[r²SCAN+rVV10] AlK6Na3Sb4 in P63/mmc, #194: bulk over shear modulus = 1.64, longitudinal sound speed = 3.52 km/s, transverse sound speed = 2.04 km/s, mean sound speed = 2.27 km/s, Debye temperature = 210 K, minimum lattice thermal conductivity = 0.41 W/(m K)
[r2SCAN] GeSiSn2 in I-42d, #122: distance to the next valence band = 0.00 eV
[r2SCAN] IrNiTaZn in I-4m2, #119: resistivity times mean free path along worst axis = 81.5 ×10⁻¹⁶ Ω m²
[r2SCAN] AuPt2Sr2 in C2/c, #15: absorption of a small sphere in water (400 to 700 nm) = 18 μm²/μm³, absorption of a small sphere in water (700 to 1350 nm) = 7.1 μm²/μm³
[r2SCAN] NiPd3Te2 in Ibam, #72: states at the Fermi level = 0.67 per eV per atom
[r2SCAN] O6Rh2V in P321, #150: states at the Fermi level = 0.39 per eV per atom
[r2SCAN] CuPd3Zn12 in P4/mmm, #123: volume = 13.7 Å³/atom
[r2SCAN] N4ScYZr2 in Imma, #74: field gradient Vzz (Y) = 1.57 ×10²¹ V/m², field gradient's asymmetry (Y) = 0.30, field gradient Vzz (Sc) = -0.34 ×10²¹ V/m², field gradient's asymmetry (Sc) = 0.75, quadrupole coupling size (Sc) = 1.82 MHz, highest NQR line (Sc) = 0.366 MHz